crystal & case & method & remark & direct MPE electron capture cross section at 300 K (initial charge +1) [cm²] & direct MPE electron capture cross section at 150 K (initial charge +1) [cm²] & direct MPE electron capture cross section at 450 K (initial charge +1) [cm²] & nonradiative electron capture coefficient at 300 K, direct multiphonon emission, for a center initially in charge state +1 [cm³/s] & E$_σ$ for electron capture near 300 K, initial charge state q = +1 [eV] \\
\hline
monoclinic HfO$_2$ & iridium interstitial, spin magnetic moments of 0 and 1 μB in charge states +1 and 0, respectively & HSE06 + one-dimensional multiphonon theory & one charge is never the lowest (negative U); the carrier changes its orbital on the way; from an extrapolated curve; near or past the s-wave limit, so it only shows fast capture; such values missed their lab check badly, and real capture can be far faster & 1.8e-14 & 1.8e-15 & 4.2e-14 & 1.7e-07 & 0.07 \\